Calculated properties

We ran HSE06 hybrid DFT on Pb₂UTeO₈ [#14] and found that its shortest distance between two atoms is 1.808 Å.
We ran GGA-PBEsol on oxygen on the nitrogen site (O_N) (site 4 of 4) in Sc₆YN₇ [#71] (1-in-14 replacement) and found that its density of states within about 0.4 eV of the Fermi level is 0.082 states/eV per atom.
When neutral hydrogen in an interstitial position (Hᵢ) in Cu₁₀ZrSr [#47] (24-atom supercell, elemental reference states) is calculated with GGA-PBEsol, the formation energy is -0.36 eV.
We ran BEEF-vdW on the (110) surface of ZrRuNiIn [F-43m] (4.5 Å film) and found that its density of states within about 0.2 eV of the Fermi level is 0.571 states/eV per atom.